DFT results

compound, symmetry, method, cell volume per atom [Å^3/atom]
ZnRh₂, Fd3̄m, HSEsol, 14.6